DFT results

At the DFT (r2SCAN) level, hexagonal GeRh3Sc2 (P63/mmc, hexagonal) shows a formation energy per atom of -0.91 eV/atom.

At the r2SCAN+U+rVV10 level, orthorhombic MnTeO3 (manganese tellurite) (Pnma, orthorhombic) shows a formation energy per atom of -1.55 eV/atom.